Computed values

Formula; System; Functional; Remark; min E_seg vs. substitutional solute in bulk Mo (E_seg < 0: segregation favored) [eV]
Cr at the Σ9 symmetric tilt boundary with GB plane (221) and tilt axis [1-10] in bcc Mo; 0.89 nm² per solute atom; r²SCAN; this method missed its lab check; -0.91